Q: What does r2SCAN give for Mn₂PdTe₄ (C2/m)?
A: The magnitude of m_s(Mn) with SOC is 3.97 Bohr magnetons.

Task: estimate the r2SCAN result for C₂Sb₃Sc₆ (I4/mmm).
Answer: occupied Sb 5p band centre relative to E_F -3.17 eV

Q: What does r2SCAN+rVV10 give for Cl₅La₄Ni (Immm)?
A: The mean atomic volume is 27.3 A^3/atom.

Q: What does r2SCAN give for NaAgIrF6 (P-31c)?
A: The electron density-of-states effective mass is 8.0 m_e, the conduction band effective density of states N_c at room temperature is 5.7e+20 cm^-3, the E(next same-spin CB) − E(lowest CB) is 0.00 eV, the ΔE from CBM to opposite-spin CBM is 2.33 eV, the m_h is 2.6 m_e and the DOS effective mass m*_DOS (holes) is 1.8 m_e.

Task: estimate the r2SCAN+U result for ErFeO₃ (erbium orthoferrite) (Pnma) (remark: 4f levels left out).
Answer: energy above the convex hull 0.0 meV per atom, theoretical density 8.14 g/cm3 and total magnetic moment without the 4f contribution 0.00 μB per formula unit
In experiments on ErFeO3 (Pnma), the density is 8.08 g/cm³ (orthorhombic perovskite).

Task: estimate the r2SCAN result for La₂Ru₂Y₃ (C2/m).
Answer: number of 4d electrons per ruthenium atom in filled states 7.5 and occupied Ru 4d band centre relative to E_F -2.00 eV

Task: estimate the r2SCAN shifted to the HSE06 gap + SOC result for K2CaMgBi2 (P-4m2).
Answer: n_∞ 2.91, ε_inf 8.49, index of refraction at 589 nm 3.56, Δn (long-wavelength limit) 0.102, optical birefringence at 589 nm 0.048 and threshold energy for direct absorption of 1 per micrometer 0.94 eV

Q: What does r2SCAN give for La₂Ni₃Rh (R-3m)?
A: The ρλ product along the least favorable axis is 16.9 ×10⁻¹⁶ Ω m².

Task: estimate the r2SCAN+rVV10 result for Br₈Na₂Sr₃ (C2/m).
Answer: m_e* (8° from [001]) 0.35 m_e, electron effective mass m_e* along the b direction 0.36 m_e and m_e* (8° from a*) 0.40 m_e

Task: estimate the r2SCAN result for Gd₃O₇Os (Amm2).
Answer: m*_h,∥c 1.4 m_e and hole effective mass along b 31 m_e

Task: estimate the r2SCAN result for LiAl(PO4)F (P-1).
Answer: average net Bader charge per Li atom 0.92 e, average net Bader charge per Al atom 2.63 e, average net Bader charge per P atom 3.91 e, average net Bader charge per O atom -1.64 e and average net Bader charge per F atom -0.91 e

Task: estimate the r2SCAN result for Ag₆Ca₃Mg₂ (Im-3m).
Answer: unscreened Drude plasma energy 4.39 eV, lowest plasmon energy ħω_pl 8.84 eV, localized surface plasmon resonance quality factor −ε_1/ε_2 at 633 nm 2.0, solar-weighted absorptance of an optically thick sample 19 %, visible light transmittance of a 10 nm film 46 % and average imaginary part of the interband relative permittivity (800–2500 nm) 33

Q: What does r2SCAN give for Bi₃I₂O₄Tl (Amm2)?
A: The electric field gradient V_zz at Tl is -5.95 ×10²¹ V/m², the asymmetry parameter of the electric field gradient at Tl is 0.69, the electric field gradient V_zz at O is -6.16 ×10²¹ V/m², the asymmetry parameter of the electric field gradient at O is 0.25, the absolute value of the nuclear quadrupole coupling constant of oxygen is 3.81 MHz and the max. NQR freq. (O) is 1.13 MHz.

Task: estimate the r2SCAN + SOC result for Cs2GeI2Br2 (I4/mmm).
Answer: hole-band spin splitting 0.00 meV, spin-splitting coefficient α_VB 0.00 eV Å, conduction-band spin splitting Δ_c 0.00 meV and linear spin-splitting coefficient of the conduction band 0.00 eV Å

Q: What does r2SCAN+rVV10 give for LiPbI3 (P21/m)?
A: The mean atomic volume is 38.6 A^3/atom.

Q: What does r2SCAN give for CsNb₃O₁₀Ra₂ (P4/mmm)?
A: The electron effective mass in the ab plane is 0.31 m_e.